Q: What does r2SCAN meta-GGA give for aluminium arsenite (AlAsO3) (Pnma, #62)?
A: The volume is 9.8 Å³/atom.

Q: What does Slack's formula on r2SCAN's elastic constants give for CuMg2GaSe4 (I-42m)?
A: The lattice thermal conductivity at 300 K by Slack's formula is 2.0 W/(m K).

Q: What does r2SCAN+rVV10 give for BiGeTe3 (R-3, #148) (temperature: 300)?
A: The lattice thermal conductivity along c at 300 K by the Boltzmann equation in r2SCAN is 0.84 W/(m K).

Q: What does r2SCAN meta-GGA give for IrMnY (Imma, #74)?
A: The density is 10.36 g/cm³, the energy above competing phases is -14 meV/atom, the cohesive energy is 5.50 eV/atom and the states at Fermi level is 0.63 per eV per atom.

Q: What does perturbation theory (r2SCAN) give for inverse spinel magnesium indate (P4122, #91) (temperature: 900, bands: hse06, carriers: electrons, doping: 19)?
A: The electronic permittivity, as AMSET was given it is 4.0.

Task: estimate the r2SCAN meta-GGA result for GePo2O6 (P21/c, #14).
Answer: volume 14.5 Å³/atom

Task: estimate the perturbation theory (r2SCAN) result for high-temperature clinoenstatite (magnesium metasilicate).
Answer: electronic permittivity, as AMSET was given it 2.7

Q: What does r2SCAN meta-GGA give for a (110) slab of calcium monoaluminate-II?
A: The surface energy is 1.50 J/m2.